An In atom (bonded to 5 O; 2.76 Å from the defect) at interstitial H (charge -1; as a hydroxyl; nearest metals Zn at 2.3 Å, Ga at 2.3 Å, In at 2.6 Å, In at 2.8 Å and In at 2.8 Å) in low-density a-InGaZnO<sub>4</sub> (ρ = 4.75 g/cm³) was studied in DFT (r2SCAN) (remark: such values missed their lab check, which had only other elements; a learned potential made the glass; it may ionize in a larger cell; metals trap two of the electrons, and in HSE06 such forms are almost never as stable as charge +1; includes a lasting rearrangement of the glass), where its QCC C_Q for In-115 equals 223 MHz and its quadrupolar asymmetry parameter η<sub>Q</sub> equals 0.57. an isolated pair of neutral B and W atoms (lowest electronic state found, classical scattering by the repulsive part of the potential, by centre-of-mass energy) was studied in scalar-relativistic Hartree-Fock (remark: not checked against measurements), where its transport cross section at 100 eV equals 2.54 Å², its transport cross section at 300 eV equals 1.48 Å², its transport cross section at 1000 eV equals 0.712 Å² and its transport cross section at 3000 eV equals 0.324 Å². Within ωB97M-V//ωB97X-D3(BJ), gaseous Ir(CO)(NH3)⁺ (triplet, cation of: ammine(carbonyl)iridium) (remark: the singlet is spin-contaminated, so the true gap is probably about twice this) is found to have a S–T gap E<sub>singlet</sub> − E<sub>triplet</sub> (without ZPVE) of 0.22 eV. Within r2SCAN+rVV10, polar orthorhombic (Pca21) Hf0.5Zr0.5O2 with Ge on 6.25% of the cation sites ((001) film at +2% biaxial strain, one quasi-random Hf15Zr15Ge2O64 cell) is found to have a mean Ge charge state from Bader partitioning, positive for electron loss of 2.51 e, a mean Hf charge state from Bader partitioning, positive for electron loss of 2.73 e, a mean Zr charge state from Bader partitioning, positive for electron loss of 2.69 e and a mean O charge state from Bader partitioning, positive for electron loss of -1.35 e. Within DFT (PBEsol), perovskite SrTiO<sub>3</sub> with 1 Bi and 1 Li both substituting for Sr per 4 formula units (stress-free Pm cell, most stable ordering found, pseudocubic frame with a ≤ b ≤ c, single-domain state at 0 K, strain held fixed) (remark: the same calculation in r2SCAN+rVV10 missed its lab check; the cell is polar, so this may be a frozen ferroelectric's response; omits the quantum motion that keeps real SrTiO3 non-polar) is found to have a lowest principal value of the static dielectric constant κ of 29.1, a middle eigenvalue of the static dielectric tensor of 88.3 and a highest principal value of the static permittivity tensor of 93.0. The reaction O-H* + TiCl4 → O-TiCl3* + HCl on methylated amorphous SiO<sub>2</sub> as a model for SiOCH, with 2.8 Si–CH<sub>3</sub> nm⁻² and 1.4 OH nm⁻² (slab cell with a surface area of 1.45 nm²) was studied in HSE06-D3(BJ)//r2SCAN+rVV10 (remark: r2SCAN+rVV10 missed its lab check on barriers; one patch of a glass that a learned potential made; the slab may have a lower form), where its activation barrier from the adsorbed state equals 0.60 eV and its ΔE‡ relative to the separated reactants equals -0.10 eV. the gas-phase ligand-exchange TS for Si(OCH<sub>3</sub>)<sub>4</sub> + BH<sub>3</sub> → SiH(OCH<sub>3</sub>)<sub>3</sub> + BH<sub>2</sub>OCH<sub>3</sub> (singlet pathway) was studied in ωB97X-D3(BJ), where its magnitude of the imaginary wavenumber equals 185 1/cm, its internuclear distance R(Si–B) of the additional bond between the two reactant fragments equals 2.40 Å, its MBO of the extra Si–B bond between the two reactants equals 0.23 and its sum of Hirshfeld charges on the atoms of the first reactant equals 0.11 e. The reaction Hf(NEtMe)4 → C12H31HfN4* + H* (by C-H scission; Hf(NEtMe)4 = tetrakis(ethylmethylamido)hafnium) at a full inhibitor layer of butanethiol (bound by BuSH → C4H9* + S* + ½ H2; 2.7 per nm²) on pristine W(110) (supercell area 1.48 nm², p<sub>gas</sub> = 10 Pa) was studied in transition-state theory on optB88-vdW//r2SCAN+rVV10 (remark: not checked against measurements; the inhibitors move aside, over an unknown barrier; with estimated vibrations), where its log10 of the fraction of impinging molecules that react at 250 °C equals -7.2. An F atom (bonded to Zr) of intact adsorbed ZrF4 on α-Al<sub>2</sub>O<sub>3</sub> (0001) (hydroxylated, bridging OH: 15.3 nm⁻²) (areal coverage of 0.73 per square nanometer) was studied in HSE06 ΔSCF on r2SCAN+rVV10 geometries (remark: not checked against measurements), where its chemical shift ΔE<sub>b</sub> of the fluorine 1s binding energy relative to fluorine bonded to zirconium in ZrF<sub>4</sub> vapour equals -4.84 eV. SiH<sub>2</sub>Cl<sub>2</sub>(ads) → SiHCl<sub>2</sub>(ads) + H(ads) on TiSi(210) (Si termination, b < c < a setting) was studied in RPBE//rev-vdW-DF2 (remark: not checked against measurements), where its reaction energy for separately adsorbed reactants and products equals -0.14 eV. gaseous Ru(NMe2)2 (name: bis(dimethylamido)ruthenium) was studied in ωB97M-V without VV10//ωB97X-D3(BJ), where its molecular dipole moment equals 0.83 D. Within hybrid DFT (HSE06), a vacancy on the Ge sublattice in zinc-blende SiGe (atomically ordered alloy, net magnetization 0 μB/cell (q = 0), 1 μB/cell (q = -1)) (remark: the same atoms are lower as another defect; the spin is unsure; from an extrapolated curve; such barriers missed their lab check, and real ones can be far lower) is found to have a classical barrier to electron trapping by the defect in charge state 0, from configuration-coordinate curves of 0.21 eV.